Calculated properties

Crystal	System	Method	Remark	Result
(010) 180° DW in polar Pca21-phase HfO2	with the tetragonal pattern kept and the polar layers in register	LDA on r2SCAN+rVV10 geometries	not checked against measurements	domain wall formation energy per unit area 442.7 mJ/m²; rigid-wall hopping barrier for one step, O staying in its cation tetrahedron 60.3 mJ/m²
(010) 180° DW in polar Pca21-phase ZrO2	reversed tetragonal pattern, in-register polar layers, locally Pbca, under +1% biaxial strain across the polar axis	DFT (r2SCAN)	not checked against measurements	domain wall formation energy per unit area 13.7 mJ/m²; rigid-wall hopping barrier for one step, O staying in its cation tetrahedron 518.5 mJ/m²; ΔP across the wall (O staying in its cation tetrahedron) 94.6 μC/cm2